Calculated properties

Ti2AlC (P63/mmc), Pt substitutional on C by DFT-r2SCAN (remark: not checked against measurements) => Pt impurity formation energy, referenced to bulk Pt and diamond 5.34 eV
the bcc W(001) / 3.3 O atoms per nm² / bcc W(001) junction, listed from the bottom up, close-packed rows parallel by RPBE (remark: the same calculation in r2SCAN missed its lab check; an idealized interface) => separation energy per unit area at the weakest plane 5.52 J m-2
clean anatase TiO2(101), surface Ti atom (bonded to 5 O, and to N of the adsorbate; 0.7 Å below the adsorbate-free surface's top heavy atom) beside intact adsorbed N2H4, coverage 0.86 × 10¹⁴ cm⁻² by r²SCAN on r²SCAN+rVV10 geometries => ground-state q_Bader(Ti) 2.29 e
zb-ZnS(110) at one H2S per top-layer Zn, with 1/3 of the H2S dissociated into SH and H, reaction S-H* + SiH3(NiPr2) → S-SiH3* + HNiPr2 (first ligand exchange), 1.22 nm² supercell by RPBE//r²SCAN+rVV10 (remark: r2SCAN+rVV10 missed its lab check on barriers; a barrierless path may exist; a lower path may exist; the path ends above the lowest product, and the step's own rise may be far lower; the reference surface relaxed to a lower form) => ΔE‡_overall, largest rise from any state to a subsequent one, desorption step included 0.89 eV
pseudomorphic Si0.5Ge0.5 on Si(001), Ge atom (bonded to 3 Si at 2.37 to 2.40 Å and 1 Ge at 2.44 Å; 3.9 Å from the defect's centre; 4.9 Å into the Si0.5Ge0.5 from the interface) at a Ge vacancy (charge 0; 2.1 Å into the Si0.5Ge0.5 from the interface) in a stack by HSE06 ΔSCF (remark: atoms' shifts narrowly missed their lab check; one small model of the interface) => ΔEB(Ge 2p) with respect to the mean EB inside the Si0.5Ge0.5 without the defect -0.12 eV
indium zinc oxide (amorphous, 1 In per 5 Zn), O atom (bonded to 1 In and 4 Zn; 3.61 Å from the defect) at an O vacancy (charge 0; the missing O was bonded to 2 In and 2 Zn; nearest metals In at 1.2 Å, Zn at 2.0 Å, In at 2.5 Å, Zn at 2.7 Å and Zn at 3.6 Å) by DFT-r2SCAN (remark: not checked against measurements; a learned potential made the glass; with the core hole its sign may differ) => O 1s XPS binding energy shift (initial-state approximation) referenced to the mean of all O sites in the defect-free film 0.00 eV, O 1s binding energy shift in the initial-state approximation, relative to the same atom without the defect -0.01 eV
CoFe (Pm-3m), shear plane (110), shear direction [001], remaining stresses zero by DFT-PBEsol (remark: past the first instability in PBEsol) => lowest phonon frequency at 21% shear strain (small-supercell wavevectors, translational modes excluded, negative if imaginary) -2.44 THz
clean Si(001)-2×1, band of the rock of GeH2 bonded to two Ge (mixed with the rock of GeH2 bonded to Ge; one mode per cell) at the reacting site after the step Ge2H6(g) → Ge2H5* + H* (at neighbouring atoms of two dimers in one row (bare Si and bare Ge)), 2.4 nm² cell by rev-vdW-DF2 (remark: the product may have lower forms; less sure, as it couples to atoms that were held) => harmonic frequency 315 cm-1
Si-N bond breaking by F⁻(aq) in SiCN modeled as a SiF3-N(CH3)2 cluster, plus 3 explicit H2O, etchant conc. 1 M, proceeding associatively by ωB97M-V/C-PCM//B3LYP-D4 (remark: this method missed its lab check; rough, as its top isn't a saddle; ωB97M-V's Si-N barriers are far below those from measured etch rates) => Gibbs free energy of activation ΔG‡ at 25 °C for the greatest climb from the reactants or any previously reached minimum 46.4 kJ mol⁻¹, log10(k_Eyring/s⁻¹) per bond at 25 °C with 1 mol/L etchant 4.7
indium zinc oxide (amorphous, 1 In per 1 Zn), H atom (neighbours In at 1.83 Å (which has 5 O), In at 1.85 Å (5 O); nearest O at 2.37 and 2.57 Å) at interstitial H (charge -1; as H on metal; nearest metals In at 1.8 Å, In at 1.9 Å, Zn at 2.9 Å, Zn at 3.0 Å and Zn at 3.2 Å) by LAK on r²SCAN geometries (remark: such values missed their lab check, which had only other elements; a learned potential made the glass; usually not the lowest form at this charge) => C_Q (e²qQ/h) of ²H 0.083 MHz, electric-field-gradient (EFG) asymmetry η 0.07
HfZrO4 (Pc), Ta substitutional on Hf adjacent to a H interstitial, polar orthorhombic phase, Hf and Zr in alternate (001) planes, charge +1, spin 1/2, about C1 symmetry, nucleus: O with 1 Hf at 2.12 Å, 2 Zr at 2.15 to 2.23 Å and 1 Ta at 2.22 Å, 2.22 Å from the atom with the most spin by r²SCAN on HSE06 geometries (remark: this charge is never the stable one) => ¹⁷O quadrupole coupling constant 0.79 MHz, site spin magnetisation (Voronoi-cell integration) 0.036 electrons
beta-Si3N4, Si-on-N antisite defect adjacent to a Ti substitutional on Si, charge +2, Cs symmetry, local vibrational mode: the highest of 2, mainly a stretch of N-Si by PBEsol at r²SCAN's lattice (remark: the ground state's spin is unsure; may lie within the host's longitudinal optical band) => harmonic vibrational frequency 1126 cm-1